First-principles data

According to DFT-r2SCAN, WAlB₄ (space group P6/mmm) has a density of states within about 0.2 eV of the Fermi level of 0.329 states/eV per atom. According to SOGGA11, Fe₆InSi (space group P4/mmm) has a volume of 13.1 Å³ per atom.